First-principles data

Crystal & Space group & System & Theory & Result \\
\hline
NbO4Pr & #15 & - & r2SCAN & electron mass (at 17° from the normal to the ab plane) 0.85 m_e; electron mass (along b) 1.7 m_e; electron mass (at 17° from a) 2.1 m_e \\
SrTiPt2Zn & I-4m2 & - & r2SCAN & states at Fermi level with spin-orbit coupling 0.80 per eV per atom \\
Mo3N2 & R-3c & - & r2SCAN & field gradient Vzz (Mo) 4.48 ×10²¹ V/m²; field gradient's asymmetry (Mo) 0.74; quadrupole coupling size (Mo) 2.38 MHz; highest NQR line (Mo) 0.658 MHz; field gradient Vzz (N) -0.21 ×10²¹ V/m²; field gradient's asymmetry (N) 0.00 \\
Ta5Mo4Fe & P4/mmm & - & r2SCAN & volume 16 Å³/atom \\
Hf5GaSn3 & P63/mcm & 119Sn Mössbauer spectrum & r2SCAN & isomer shift against CaSnO3 or SnO2 (Sn) 1.62 mm/s; quadrupole splitting (Sn) 0.70 mm/s; field gradient Vzz (Sn) -7.61 ×10²¹ V/m²; field gradient's asymmetry (Sn) 0.83 \\
Na2CeCuCl8 & P-1 & - & r2SCAN+U+rVV10 & quadrupole coupling size (Cu) 73.9 MHz; highest NQR line (Cu) 37.0 MHz \\
La5N9Si3 & #64 & - & r2SCAN & elastic constant (C44) 75.7 GPa; elastic constant (C55) 64.8 GPa; elastic constant (C66) 86.2 GPa \\
BaLaO4Sc & #107 & - & r2SCAN & distance to the next valence band 0.08 eV \\
Au3Cu4Zn4 & #71 & - & r2SCAN & absorption of a small sphere in water (400 to 700 nm) 22 μm²/μm³; absorption of a small sphere in water (700 to 1350 nm) 3.3 μm²/μm³ \\
Li2O3Ta & #71 & - & r2SCAN & quadrupole coupling size (Ta) 385 MHz; highest NQR line (Ta) 82.2 MHz \\
Br4FTl5 & #139 & - & r2SCAN+rVV10 & calculated least direct gap 1.96 eV; calculated band gap with spin-orbit coupling 1.76 eV \\
F8Hg2MgNa & #12 & - & HSE06 & calculated gap of one spin 4.65 eV \\
S4Y3 & #139 & - & r2SCAN & electrons per atom (filled shells, Y 4d) 1.9; electrons per atom (filled shells, S 3p) 4.7; band centre from the Fermi level (filled shells, S 3p) -4.29 eV \\
Rb2MnSc2Se6 & C2/m & - & r2SCAN+rVV10 & magnetisation 0.11 T \\
Ni5Pt7 & Pmm2 & - & r2SCAN & magnetisation 0.48 T; spin polarisation at Fermi level -36 % \\
ordered Mg0.25Cd0.75O & #65 & - & r2SCAN & elastic constant (C11) 233 GPa; elastic constant (C12) 120 GPa; elastic constant (C13) 106 GPa; elastic constant (C22) 225 GPa; elastic constant (C23) 107 GPa; elastic constant (C33) 235 GPa \\
CrRu4V3 & #47 & - & r2SCAN & states at the Fermi level per eV per atom of its element (V 3d) 1.08; states at the Fermi level per eV per atom of its element (Cr 3d) 1.20; states at the Fermi level per eV per atom of its element (Ru 4d) 0.53 \\
UCu2P2 & P-3m1 & - & r2SCAN & states at the Fermi level per eV per atom of its element (U 6d) 0.18; states at the Fermi level per eV per atom of its element (U 5f) 0.91; states at the Fermi level per eV per atom of its element (Cu 3d) 0.054; states at the Fermi level per eV per atom of its element (P 3p) 0.076 \\
MnMoO6Ta & #102 & - & HSE06 & calculated least direct gap 1.90 eV \\
CrMnN2 & #194 & - & r2SCAN & bulk modulus 205 GPa \\
MgPd6Sn & #123 & - & r2SCAN & mean Bader charge (Mg) 1.62 e; mean Bader charge (Pd) -0.42 e; mean Bader charge (Sn) 0.90 e \\
As6MnRh & #12 & - & r2SCAN & electrons per atom (filled shells, As 4p) 3.4; band centre from the Fermi level (filled shells, As 4p) -3.79 eV \\
AuCrGa2Rh4 & #123 & - & r2SCAN & sizes of spin moments (with spin-orbit coupling, Cr) 2.46 μB \\
Hf4BTe5 & C2/m & - & r2SCAN+rVV10 & colour CIELAB (L*) 65; colour CIELAB (a*) 4; colour CIELAB (b*) 2; colour CIELAB (C*) 4 \\
GaRh9W2 & #123 & - & r2SCAN & volume 14 Å³/atom \\
InNSr2 & #63 & - & r2SCAN+rVV10 & mean Bader charge (Sr) 1.34 e; mean Bader charge (In) -0.73 e; mean Bader charge (N) -1.94 e \\
C19H15F3N2 & P-1 & - & r2SCAN+rVV10 & electrons per atom (filled shells, F 2p) 5.1; band centre from the valence band top (filled shells, F 2p) -6.74 eV \\
LaNiOs & Imma & - & r2SCAN & energy of formation -0.2 eV/atom \\
PaIBr & C2/m & - & r2SCAN+rVV10 shifted to the HSE06 gap & calculated onset above band gap 0.16 eV; onset of direct absorption at 10 per μm 0.60 eV; direct absorption at 589 nm 34 per μm; efficiency of an ideal solar cell 0.5 μm thick by direct absorption 7.7 % \\
CaFeNbO7Zr & #15 & - & r2SCAN+U shifted to the HSE06 gap & refractive index at 589 nm (nearly perpendicular to the bc plane) 2.18; refractive index at 589 nm (along b) 2.19; refractive index at 589 nm (at 5° from c) 2.25 \\
BaHg2Tl2 & #136 & - & r2SCAN & interband ε2 (0.5 eV) 73; interband ε2 (0.75 eV) 52; interband ε2 (1 eV) 40; interband ε2 (1.25 eV) 38; interband ε2 (1.5 eV) 33; interband ε2 (2 eV) 24 \\
Ba2LaO6Sb & #201 & - & HSE06 & calculated band gap 5.8 eV \\